DFT results

When MgBe$_2$P$_2$ (P-3m1) is calculated with HSE06, the theoretical least direct gap is 3.50 eV.
We ran HSE06 with spin-orbit coupling on BeTe (P4$_2$/mnm) and found that its theoretical band gap is 2.3 eV. Measurements on BeTe (F-43m) find a band gap of 2.8 eV (indirect).
When KBaZnAlTe$_4$ (I222) is calculated with HSE06, the theoretical least direct gap is 2.70 eV.
When Bi2ThO5 (C2/m) is calculated with r2SCAN+U, the volume is 17 Å³/atom.